Simulation summary

- bare Cu(111), ordered monolayer of the sulfonic acid C18H38O3S (R-SO3H → RSO3* + ½ H2, R = octadecyl), 3.64 molecules per nm², 1 per cell: rev-vdW-DF2 total number of gauche linkages in the tails 0 per cell, number of adsorbate–surface bonds averaged over the molecules 2 per molecule, mean bonding distance between oxygen in the molecule and copper in the surface 2.01 Å
- bare α-Al2O3(0001), ordered monolayer of the thiol C8H18S (R-SH → RS* + H*, R = octyl, H* on a surface anion), 3.41 molecules per nm², 2 per cell: rev-vdW-DF2 total number of gauche linkages in the tails 0 per cell, number of adsorbate–surface bonds averaged over the molecules 1 per molecule, mean bonding distance between sulfur in the molecule and aluminum in the surface 2.21 Å